Computed values

- HfN [F-43m]: LDA (remark: doubtful: it includes the strain energy of another functional's geometry) formation enthalpy -1.85 eV per atom [expt.: HfN (B1, Fm-3m): formation enthalpy -88.2 kcal/mol (298 K)]
- Ga2Al2SnO8 [C2/m], -1% biaxial strain in the (001) plane: vdW-DF2 (remark: doubtful) hole conductivity effective mass (directional harmonic mean) 2.857 mₑ
- W4Se5S3 [Cm], -3.6% biaxial strain in the (100) plane: LDA calculated energy gap 0.88 eV
- Mg6ZnO7 [R-3m], -0.8% uniaxial strain along [0001]: PET-OMAD-S+D3(BJ) (machine-learned potential) E_strain 0.626 meV per atom, uniaxial tensile stress (negative in compression) -2.677 GPa